{"formula": "Na2BSO4F3", "sg": "P-1", "case": "N substituting for O (site 2 of 4), 4.17% N", "xc": "r2SCAN+D3(BJ)", "calculated widest gap near the Fermi level [eV]": 3.898, "calculated gap between filled and empty levels [eV]": 1.901}
{"formula": "ZnBi2O4", "sg": "C2/m", "case": "Ge substituting for Bi, 1 in 8", "xc": "DFT (LDA)", "calculated widest gap near the Fermi level [eV]": 0.461, "calculated gap between filled and empty levels [eV]": 0.461}